Computed values

Calculations on an atomically thin sheet of AuPS2 [Pm, no. 6] (layer count 3) with r2SCAN+D3(BJ) yield a computed smallest direct gap of 0.894 eV.